Simulation summary

bare Cu(111) as against amorphous SiO2 with 4.1 × 10¹⁴ OH/cm², initial uptake of trimethylaluminium after the inhibitor (dimethylamino)trimethylsilane (100 Pa; a layer with a one-molecule gap in each cell wherever it stays), 10 Pa precursor partial pressure by transition-state theory on rev-vdW-DF2//r2SCAN+rVV10 (no better than guessing on published processes) (remark: this method missed its lab check on sticking probabilities; first steps on ideal surfaces, not a film's selectivity; one patch of a glass that a learned potential made; the limits are for a further step that takes 1 s or no time; the slab has a lower form; this approach missed its lab check on selectivity; uptake on Cu(111) may be too high; uptake on SiO2 is rough) => lower limit of log10 of the uptake rate on Cu(111) over that on SiO2 (150 °C) -2.4, lower limit of log10 of the uptake rate on Cu(111) over that on SiO2 (250 °C) -1.7, upper limit of log10 of the uptake rate on Cu(111) over that on SiO2 (150 °C) 5.2, upper limit of log10 of the uptake rate on Cu(111) over that on SiO2 (250 °C) 5.2
glassy InGaZnO4, Zn atom (bonded to 4 O at 1.91 to 2.02 Å), quenched, defect-free, sample ID 2 by r2SCAN (remark: such values missed their lab check; a learned potential made the glass) => quadrupole coupling C_Q of ⁶⁷Zn 21.4 MHz, field-gradient asymmetry η 0.43
layered hexagonal (held flat) AlN with Zn on 16.7% of the cation sites and Hf on 16.7% of the cation sites, stress-free, one quasi-random Al32Zn8Hf8N48 cell by HSE06 on r2SCAN+rVV10 geometries (remark: not checked against measurements) => energy relative to the wurtzite phase 158.8 meV per formula unit
gas-phase silylation reaction HfCl4 + SiH2Cl2 → Hf(SiHCl2)Cl3 + HCl by PBE0-D3(BJ)//ωB97X-D3(BJ) (remark: not checked against measurements) => reaction enthalpy at 298 K 185.5 kJ/mol